Simulation summary

formula  symmetry  functional  result
NiSnTe  Pca21  r2SCAN  mean Bader basin volume (Ni) 14.4 Å³; mean Bader basin volume (Sn) 22.0 Å³; mean Bader basin volume (Te) 26.6 Å³
Ir2 Sc1 Ta1  Pm  r2SCAN  mean Bader basin volume (Sc) 9.4 Å³; mean Bader basin volume (Ta) 13.3 Å³; mean Bader basin volume (Ir) 21.5 Å³
Ba1 Cl6 Pt1  R3̄m  r²SCAN+rVV10  mean Bader basin volume (Ba) 26.6 Å³; mean Bader basin volume (Pt) 14.2 Å³; mean Bader basin volume (Cl) 26.9 Å³
Al6 Ba2 Cu1 Pd1  R3̄m  r2SCAN  mean Bader basin volume (Ba) 28.4 Å³; mean Bader basin volume (Pd) 37.4 Å³; mean Bader basin volume (Cu) 25.1 Å³; mean Bader basin volume (Al) 18.1 Å³